SevenNet-l3i5 (machine-learned potential) predicts that the neutral O$_{i}$ defect in hexagonal LaYH$_{6}$O$_{6}$ [P$\bar{6}$] (28-atom cell, μ$_{i}$ = μ$_{i}$(pure element)) has a formation energy of 0.61 eV. PBE predicts that a neutral Co vacancy in fluorite-type CoSi2 [Fm-3m] (24-atom cell, Si-rich) (remark: doubtful: it includes the strain energy of another functional's geometry) has a formation energy of 0.99 eV. PBE predicts that the neutral V$_{Ti}$ defect (site 1 of 2) in tetragonal Ti$_{2}$Pt$_{2}$GeSi [P$\bar{4}$m2] (biaxially strained by -0.75% in the (001) plane, supercell of 48 atoms, pure-element chemical potentials) (remark: doubtful: it includes the strain energy of another functional's geometry) has a formation energy of 4.20 eV. PBE+D3(BJ) gives the neutral V$_{Mg}$ defect in monoclinic MgSn$_{2}$O$_{3}$ [P2$_{1}$/m] (24-atom cell, μ$_{i}$ = μ$_{i}$(pure element)) (remark: doubtful) a formation energy of 4.41 eV. PBE+D4 predicts that the neutral V$_{Cu}$ defect in orthorhombic Cu$_{2}$Al$_{3}$ [Immm] (Al-rich case, periodic cell with 35 atoms) (remark: doubtful: it includes the strain energy of another functional's geometry) has a formation energy of 0.66 eV. PET-OMat-S (machine-learned potential) gives the neutral V$_{Ga}$ defect in CuPt-ordered AlGaAs$_{2}$ (28-atom cell, μ$_{i}$ = μ$_{i}$(pure element)) a formation energy of 3.39 eV. PBEsol gives a neutral W vacancy in TiW [P21/m] (32-atom cell, Ti-rich) a formation energy of 3.10 eV. PBEsol predicts that the neutral H$_{i}$ defect in rhombohedral Na$_{3}$AuS$_{2}$ [R$\bar{3}$c] (24-atom cell, μ$_{i}$ = μ$_{i}$(pure element)) has a formation energy of 1.48 eV. LDA gives the neutral As$_{Al}$ defect (next to 2 As and 2 Sb) in orthorhombic Al$_{3}$As$_{2}$Sb [Imm2] (30-atom cell, μ$_{i}$ = μ$_{i}$(pure element)) a formation energy of 1.96 eV. LAK predicts that the neutral Al$_{Sc}$ defect in rhombohedral ScAlO$_{3}$ [R3c] (40-atom cell, μ$_{i}$ = μ$_{i}$(pure element)) (remark: doubtful: it includes the strain energy of another functional's geometry) has a formation energy of 1.73 eV. r²SCAN gives a neutral Si vacancy (4-fold site) in γ-Si3N4 [Fd-3m] (28-atom cell, Si-rich) (remark: doubtful: the cell, or its vacuum, may be too small for this result) a formation energy of 10.00 eV. PET-MAD-S 1.6+D3(BJ) (machine-learned potential) predicts that the neutral Se$_{S}$ defect (site 4 of 6) in monoclinic Hf$_{3}$ZrS$_{6}$Se$_{2}$ [Cm] (24-atom cell, μ$_{i}$ = μ$_{i}$(pure element)) has a formation energy of 0.53 eV. vdW-DF-C09 predicts that the neutral V$_{Ta}$ defect in tetragonal TaWAl$_{6}$ [P4/mmm] (32-atom cell, μ$_{i}$ = μ$_{i}$(pure element)) (remark: doubtful: it includes the strain energy of another functional's geometry) has a formation energy of 1.73 eV. PBEsol gives the neutral Cu$_{i}$ defect in Cu (27-atom cell, μ$_{i}$ = μ$_{i}$(pure element)) a formation energy of 5.03 eV. PBE predicts that a neutral Nb-on-Hf antisite in HfNb3Al2C2 [P3m1] (32-atom cell, from the pure elements) has a formation energy of 0.31 eV. LDA gives the neutral V$_{O}$ defect (site 5 of 5) in triclinic CaGe$_{2}$O$_{5}$ [P$\bar{1}$] (32-atom cell, μ$_{i}$ = μ$_{i}$(pure element)) (remark: doubtful: it includes the strain energy of another functional's geometry) a formation energy of 4.35 eV.